Computed values

Task: estimate the r2SCAN+rVV10 shifted to the HSE06 gap result for C₁₂H₁₀AgN₅O₃ (P1̄).
Answer: refractive index at long wavelengths 1.82, electronic permittivity 3.32, refractive index at 589 nm 1.87, birefringence at long wavelengths 0.288, birefringence at 589 nm 0.322 and Abbe number 22

Q: What does r²SCAN give for calcium palladium silicide (CaPd₄Si₂) (P4₂/mnm)?
A: The absorption of a small sphere in water (400 to 700 nm) is 22 μm²/μm³ and the absorption of a small sphere in water (700 to 1350 nm) is 5.0 μm²/μm³.